Computed values

* InKSn in Pnma: r2SCAN net moment 0.00 μB per atom
* Cs2SrF4 in I4/mmm, compare: mixture: PBEsol volume in PBEsol 23.43 Å³ per atom, formation energy in PBEsol -3.194 eV per atom
* CuMnS4W in P-42c: r2SCAN net moment 0.00 μB per atom
* FLiNa4O8S2 in I-4: HSE06 computed band gap 7.22 eV
* NaSrP in P-62m: r²SCAN+rVV10 net moment 0.00 μB per atom
* Tl2O3 (thallic oxide) in Fddd: HSE06 computed band gap 0.54 eV [observed: Tl2O3 (Ia-3): band gap = 1.4 eV]
* MgIn2Te4 (magnesium indium telluride) in I-4: r2SCAN electronic permittivity by r2SCAN 7.55
* Li2O9Te2V in P-1: r²SCAN+U energy of formation -1.70 eV per atom